First-principles data

Co2AgCu4 [R3m]
functional: GGA-PBEsol
energy of formation: 0.18 eV/atom

CdO [Fm-3m]
functional: mBEEF
remark: doubtful: it includes the strain energy of another functional's geometry
energy of formation: -1.17 eV/atom
experiment: formation enthalpy = -258.2 kJ/mol (fcc, 298 K)

TaSn2S3Te3 [Cm]
functional: rev-vdW-DF2
energy of formation: -0.41 eV/atom

ZrTiPd [P4/mmm]
functional: HSE
remark: doubtful: it includes the strain energy of another functional's geometry
energy of formation: -0.51 eV/atom